Calculated properties

r2SCAN predicts that WMnIrRh (space group I-4m2, No. 119) (remark: not the ground state) has a magnetic moment of 0.86 μB/atom.